Calculated properties

C on N's site in beta-Si3N4 (P63/m) (charge -1, Cs symmetry) was studied in HSE06 at r2SCAN's lattice, where its mean distance from C to 3 Si neighbours (for the defect's C) equals 1.739 Å.